According to a collision-limit estimate on CCSD(T)//PBE0-D3(BJ), the gas-phase reaction [In(SiH3)3]2 → 2 In(SiH3)3 (remark: not checked against measurements; at the collision or kT/h limit) has an upper-bound log10 k(p→∞) at 400 °C, with k in s⁻¹ of 13.1.

At the a collision-limit estimate on ωB97M-V//PBE0-D3(BJ) level, the gas-phase reaction Al(OMe)3 → Al(OMe)2 + OMe (remark: not checked against measurements) shows an upper-bound log10 k(p→∞) at 200 °C, with k in s⁻¹ of -33.4, an upper-bound log10 k(p→∞) at 300 °C, with k in s⁻¹ of -24.2 and an upper-bound log10 k(p→∞) at 400 °C, with k in s⁻¹ of -17.7.

At the a collision-limit estimate on ωB97M(2)//PBE0-D3(BJ) level, the gas-phase reaction Rh(acnac)3 → Rh(acnac)2 + acnac (acnac: 4-methylamino-3-penten-2-onato) (remark: not checked against measurements) shows an upper-bound log10 k(p→∞) at 200 °C, with k in s⁻¹ of -11.8, an upper-bound log10 k(p→∞) at 300 °C, with k in s⁻¹ of -5.9 and an upper-bound log10 k(p→∞) at 400 °C, with k in s⁻¹ of -1.7.

At the a collision-limit estimate on CCSD(T)//PBE0-D3(BJ) level, the gas-phase reaction Pt(mmp)2 → Pt(mmp) + mmp (mmp: 1-methoxy-2-methyl-2-propoxo) (remark: not checked against measurements) shows an upper-bound log10 k(p→∞) at 200 °C, with k in s⁻¹ of -25.2, an upper-bound log10 k(p→∞) at 300 °C, with k in s⁻¹ of -16.8 and an upper-bound log10 k(p→∞) at 400 °C, with k in s⁻¹ of -11.0.

According to a collision-limit estimate on PBE0-D3(BJ), the gas-phase reaction ZrH4 → ZrH3 + H (remark: not checked against measurements) has an upper-bound log10 k(p→∞) at 200 °C, with k in s⁻¹ of -14.9, an upper-bound log10 k(p→∞) at 300 °C, with k in s⁻¹ of -9.3 and an upper-bound log10 k(p→∞) at 400 °C, with k in s⁻¹ of -5.4.

According to a collision-limit estimate on PBE0-D3(BJ), the gas-phase reaction BCl3(NMe3) → BCl3 + NMe3 (remark: not checked against measurements) has an upper-bound log10 k(p→∞) at 200 °C, with k in s⁻¹ of 5.4, an upper-bound log10 k(p→∞) at 300 °C, with k in s⁻¹ of 7.7 and an upper-bound log10 k(p→∞) at 400 °C, with k in s⁻¹ of 9.4.

According to a collision-limit estimate on CCSD(T)//PBE0-D3(BJ), the gas-phase reaction GeMe3(NHiPr) → GeMe3 + NHiPr (remark: not checked against measurements) has an upper-bound log10 k(p→∞) at 200 °C, with k in s⁻¹ of -19.0, an upper-bound log10 k(p→∞) at 300 °C, with k in s⁻¹ of -12.2 and an upper-bound log10 k(p→∞) at 400 °C, with k in s⁻¹ of -7.4.

According to a collision-limit estimate on r2SCAN-D4//PBE0-D3(BJ), the gas-phase reaction ZrCl3(acac) → ZrCl2(acac) + Cl (acac: acetylacetonato) (remark: not checked against measurements) has an upper-bound log10 k(p→∞) at 200 °C, with k in s⁻¹ of -27.6, an upper-bound log10 k(p→∞) at 300 °C, with k in s⁻¹ of -19.9 and an upper-bound log10 k(p→∞) at 400 °C, with k in s⁻¹ of -14.5.

At the a collision-limit estimate on ωB97M(2)//PBE0-D3(BJ) level, the gas-phase reaction AlPhCl2 → AlCl2 + Ph (remark: not checked against measurements) shows an upper-bound log10 k(p→∞) at 200 °C, with k in s⁻¹ of -24.6, an upper-bound log10 k(p→∞) at 300 °C, with k in s⁻¹ of -16.9 and an upper-bound log10 k(p→∞) at 400 °C, with k in s⁻¹ of -11.5.

According to a collision-limit estimate on ωB97M-V//PBE0-D3(BJ), the gas-phase reaction GaMeF2 → GaMeF + F (remark: not checked against measurements) has an upper-bound log10 k(p→∞) at 200 °C, with k in s⁻¹ of -41.3, an upper-bound log10 k(p→∞) at 300 °C, with k in s⁻¹ of -31.1 and an upper-bound log10 k(p→∞) at 400 °C, with k in s⁻¹ of -23.9.

According to a collision-limit estimate on r2SCAN-D4//PBE0-D3(BJ), the gas-phase reaction LaCp2(OEt) → LaCp2 + OEt (remark: not checked against measurements) has an upper-bound log10 k(p→∞) at 200 °C, with k in s⁻¹ of -31.0, an upper-bound log10 k(p→∞) at 300 °C, with k in s⁻¹ of -22.4 and an upper-bound log10 k(p→∞) at 400 °C, with k in s⁻¹ of -16.3.

At the a collision-limit estimate on r2SCAN-D4//PBE0-D3(BJ) level, the gas-phase reaction Ca(iPr-amd)2 → Ca(iPr-amd) + iPr-amd (iPr-amd: N,N'-diisopropylacetamidinato) (remark: not checked against measurements) shows an upper-bound log10 k(p→∞) at 200 °C, with k in s⁻¹ of -24.5, an upper-bound log10 k(p→∞) at 300 °C, with k in s⁻¹ of -16.6 and an upper-bound log10 k(p→∞) at 400 °C, with k in s⁻¹ of -11.0.